crystal, symmetry, case, theory, remark, surface energy [J/m²]
monoclinic SrSeO₃ (100), P2₁/m, film thickness 16.9 Å, MACE-MPA-0 (machine-learned potential), -, 0.6
tetragonal Pt-Pd compound Pt₅Pd₃ (110), P4/mmm, film thickness 9.8 Å, HSE, doubtful: it includes the strain energy of another functional's geometry, 1.8
trigonal Pd₂TeSe₆ (112̄0), P3̄1m, film thickness 6.7 Å, GGA-PBEsol, -, 0.3
rhombohedral InCdAsS (112̄0), R3m, film thickness 10.6 Å, PET-MAD-S 1.6+D3(BJ) (machine-learned potential), -, 0.6
BaRhPdSb2, P4/nmm, "(100) surface, 9.4 Å film", r2SCAN+D3(BJ)+SOC, doubtful: it includes the strain energy of another functional's geometry, 1.0
NaCdAs, Pnma, "(001) surface, 16.0 Å film", SG4, doubtful: it includes the strain energy of another functional's geometry, 0.5
tetragonal NbFr₂SeBr₅ (100), I4mm, film thickness 15.1 Å, TM, doubtful: it includes the strain energy of another functional's geometry, 0.1
Mg2RuH6, Fm-3m, "(111) surface, 7.6 Å film", vdW-DF-C09, doubtful: it includes the strain energy of another functional's geometry, 0.8
tetragonal Ru-Fe-Ga compound Ru₄FeGa₅ (110), P4/mmm, film thickness 6.3 Å, r²SCAN, doubtful, 1.6
ilmenite-type ZnGeO3, R-3, "(10-11) surface, 8.2 Å film", SevenNet-l3i5 (machine-learned potential), -, 1.1
monoclinic lanthanum yttrium sulfide (LaYS₃), P2₁/m, "(010) surface plane, film thickness 11.9 Å", r²SCAN, -, 0.9
monoclinic magnesium mercury zinc telluride (MgHgZnTe₃), Cm, "(010) surface plane, film thickness 8.9 Å", BEEF-vdW, doubtful: it includes the strain energy of another functional's geometry, 0.2
rhombohedral barium titanium fluoride (BaTiF₆), R3̄m, "(112̄0) surface plane, film thickness 7.4 Å", HISS+SOC, doubtful: it includes the strain energy of another functional's geometry, 0.2
Ti6AuGa5, Immm, "(001) surface, 11.8 Å film", PET-MAD-S 1.6 (machine-learned potential), -, 1.8
orthorhombic Cu₃AsTe₄ (010), Pmn2₁, film thickness 14.3 Å, HSE, doubtful: it includes the strain energy of another functional's geometry, 0.3
tetragonal lanthanum copper phosphide (LaCu₂P₂), I4/mmm, "(100) surface plane, film thickness 11.6 Å", HISS, doubtful: it includes the strain energy of another functional's geometry, 1.2